Compound  Space group  System  Functional  Remark  Result
YRhPO  P4/nmm  (100) surface, 11.7 Å film  PBEsol  -  density of states within about 0.2 eV of the Fermi level 0.235 states/eV per atom
LaPtRhGe2  -  (100) film, about 8 Å thick (on the ordered crystal's own axes), with Ir for the outermost Pt  r²SCAN  -  density of states within about 0.2 eV of the Fermi level 0.539 states/eV per atom
Sc3Ir2In3  -  (10-10) film, about 13 Å thick (on the ordered crystal's own axes), with Hf for the outermost Sc  PBEsol  -  density of states within about 0.2 eV of the Fermi level 0.742 states/eV per atom
orthorhombic Ga₂Ca₃Ge₂ (010) surface  Immm  thickness t = 8.9 Å  PBEsol  -  density of states within about 0.2 eV of the Fermi level 0.514 states/eV per atom
cubic Cu₂ScMg  Fm3̄m  -  r²SCAN  -  density of states within about 0.2 eV of the Fermi level 0.605 states/eV per atom; mean Fermi velocity 5.528 10⁵ m/s
monoclinic MnPSe₄  C2/m  2D slab, 2-layer  HSE06  -  density of states within about 0.2 eV of the Fermi level 0.272 states/eV per atom; spin polarisation near the Fermi level -4.32 %; largest spin moment on one atom 3.518 μB
orthorhombic Rh₃Ir (110) surface  Pmmm  thickness t = 10.9 Å  LDA  doubtful  density of states within about 0.2 eV of the Fermi level 1.378 states/eV per atom
Ti3GaAl2  C2/m  (100) surface, 4.2 Å film  r²SCAN  -  density of states within about 0.2 eV of the Fermi level 1.578 states/eV per atom
tetragonal Cu₃PdPt₂ (110) surface  P4/mmm  thickness t = 3.9 Å  LDA  -  density of states within about 0.2 eV of the Fermi level 1.067 states/eV per atom
tetragonal SnIn₂Ag₂ (100) surface  P4/mbm  thickness t = 8.2 Å  PBEsol  doubtful  density of states within about 0.2 eV of the Fermi level 0.443 states/eV per atom
LaZr8  I4/mmm  -  LDA  -  density of states within about 0.2 eV of the Fermi level 1.534 states/eV per atom
tetragonal AlCo₈ (100) surface  I4/mmm  thickness t = 11.1 Å  HSE06  -  density of states within about 0.2 eV of the Fermi level 0.230 states/eV per atom; spin polarisation near the Fermi level -0.91 %; largest spin moment on one atom 2.097 μB